LaCuSe₂ [No. 156] was studied in DFT-r2SCAN, where its mass per unit volume equals 5.85 g cm⁻³, its signed distance to the hull of all other phases (positive above) equals 96 meV atom⁻¹ and its cohesive energy (E_coh) equals 4.67 eV/atom. Experiment gives LaCuSe2 (monoclinic, P21/c) a density of 6.65 g/cm³ (X-ray).